Simulation summary

Calculations on vacancy-assisted Be migration in nickel monoaluminide (NiAl) [Pm-3m, #221] (Al-substitutional, in a pair with V_Al, rich limits at Δμi = 0 or zero vacancy formation energy, whichever is reached first, without other compounds) with RPBE on r2SCAN geometries (remark: the same calculation in r2SCAN missed its lab check; an upper bound; diffusion in real samples may be far faster) yield an activation energy of diffusion with equilibrium vacancies (Ni-rich) of 2.57 eV and an activation energy of diffusion with equilibrium vacancies (Al-rich) of 3.61 eV. With HISS, we obtain for an Au substitutional on In in bixbyite indium oxide [Ia-3, #206] (indium site having 6 oxygen neighbours, mean distance 2.19 Å, excess of spin-up over spin-down worth 1 μB at charge +1 and 0 μB at charge 0, charge +1 relaxed to a metastable form) (remark: one charge is never the lowest (negative U); the host also self-traps holes; such values missed their lab check) a vertical emission energy if radiative (hole capture at charge 0) of 0.34 eV and a vertical photoionization energy (hole release from charge +1) of 2.55 eV. With ωB97M-V//r2SCAN+rVV10, we obtain for the reaction Sc* + 3 F* + 3 Si(CH3)3(OCH3)(g) → Sc vacancy + Sc(OCH3)3(g) + 3 SiF(CH3)3(g) at a top Sc atom (originally bonded to 6 F) on hexacoordinate site on the (100) face of ScF3 (periodic surface cell, 1.62 nm² in area) (remark: r2SCAN+rVV10 missed its lab check on which materials etch; includes a rearrangement of the surface; the vacancy's form may be peculiar to r2SCAN+rVV10) an overall reaction energy per atom removed of 4.64 eV. Calculations on a single Mg adatom at a type-A step edge (square microfacet) of Rh(111) with transition-state theory on r2SCAN+rVV10 with PBEsol's prefactor (remark: this method missed its lab check on barriers; the slab's magnetism may be an artefact) yield a rate per path of hopping on the terrace (25 °C) of 1e+11 s⁻¹. Calculations on an N atom (bonded to 2 C and Hf, and to Si of the surface; one of 2 alike) of intact adsorbed Hf(NMe2)4 on beta-Si3N4 (10-10) (clean surface) (coverage = 0.76/nm2) with HSE06 ΔSCF on r2SCAN+rVV10 geometries (remark: not checked against measurements; at best metastable, as a reacted form is lower; a bond of the surface opens) yield a core-level N 1s binding-energy shift (relative to N bonded to 2 C and Hf in gaseous Hf(NMe2)4) of 3.15 eV. With hybrid DFT (HSE06), we obtain for a complex of an In vacancy and a Fe substitutional on In in ZB indium phosphide (in the lowest-lying minimum on its diffusion path) (remark: a rival form or path lies close; the same calculation in r2SCAN missed its lab check) a lowest principal value of the elastic dipole (positive if it expands the crystal) (charge -3, Fermi level at the valence band top) of -11.6 eV, a middle principal value of the elastic dipole (positive if it expands the crystal) (charge -3, Fermi level at the valence band top) of -11.0 eV and a highest principal value of the elastic dipole (positive if it expands the crystal) (charge -3, Fermi level at the valence band top) of -10.3 eV. Calculations on the aqueous cleavage of the Si-O bond of SiF3-OAl(OH)3⁻ (a cluster model of a silicate of Al) by HF with H3O⁺ (3 further explicit waters, etchant at 1 mol/L, its parts already together, associative path) with ωB97M-V/SMD//B3LYP-D4 (remark: this method missed its lab check; includes the metal's uptake of water; the metal may hold too few waters; forms with a further bridge, which can be much lower, were left out) yield an electronic energy of the third intermediate relative to the separated reactants (adduct) of -147.1 kJ/mol, an electronic energy of the fourth transition state relative to the separated reactants (H transfer) of -145.8 kJ/mol, an electronic energy of the fourth intermediate relative to the separated reactants (adduct) of -167.5 kJ/mol, an electronic energy of the fifth transition state relative to the separated reactants (Si-O breaks) of -120.9 kJ/mol and an electronic energy of the product complex relative to the separated reactants of -115.1 kJ/mol. With LAK on r2SCAN geometries, we obtain for an O atom (bonded to 3 In and 1 Zn; 3.18 Å from the defect) at an O vacancy holding one H (charge -1; as H on metal; the missing O was bonded to 2 In and 1 Ga; nearest metals Ga at 2.0 Å, In at 2.4 Å, In at 2.4 Å, Zn at 3.1 Å and Ga at 3.1 Å) in a-In–Ga–Zn–O with cation ratio In:Ga:Zn = 2:1:3 (remark: such values missed their lab check; a learned potential made the glass; it may ionize in a larger cell; metals trap two of the electrons, and in HSE06 such forms are almost never as stable as charge +1; includes a lasting rearrangement of the glass) a quadrupole coupling C_Q of ¹⁷O of -1.98 MHz. Calculations on the reaction Si-O + HBr → Si-Br + H-O of one molecule with one Si-O bond in vitreous HfSiO4 (at a typical Si–O–Si linkage of 131°, breaking bond 1.6 Å, target Si bonded to 4 O, leaving O to 2 Si) with r2SCAN+rVV10 (remark: this method missed its lab check on reaction energies; a learned potential made the glass; the search is unsure in glasses with a metal; the molecule splits at another bond first; the attacked bond doesn't fully break) yield a reaction energy (from the free gas and the empty glass, negative if favourable) of 1.54 eV. With ωB97X-D3(BJ), we obtain for the gas-phase silylation Ru(C2H5)Cp(CO)2 + SiH2Cl2 → Ru(SiHCl2)Cp(CO)2 + C2H6 a reaction entropy at 298 K and 1 bar of -25.8 J/(mol K) and a zero-point contribution to the reaction enthalpy of 5.7 kJ/mol. Calculations on one impact of a neutral 15 eV Ar atom on bare amorphous InGaZnO4 (incident along the normal, aimed at a point 0.1 Å from the highest In atom, on a line that passes 1.69 Å from O at the top and 0.10 Å from In 1.2 Å below the top, slab at 0 K, depths below the host's highest atom, negative above it) with r2SCAN molecular dynamics (remark: one trajectory, not a mean; a learned potential made the glass) yield a distance from the projectile to its nearest atom (at 54.1 fs) of 2.50 Å, a distance from the projectile to its nearest atom (at 66.8 fs) of 2.89 Å and a distance from the projectile to its nearest atom (at 79.3 fs) of 3.63 Å. With hybrid DFT (HSE06), we obtain for a complex of a Sn substitutional on Zn and a Mg substitutional on Zn in wurtzite zinc oxide [P63mc, #186] (charge +1, spin 1/2, about Cs symmetry, nucleus: O with 4 Zn at 1.96 to 1.99 Å, 3.79 Å from the atom with the most spin) (remark: probably depends on the cell's size) a net p spin on the atom (in its PAW sphere) of 0.003 electrons.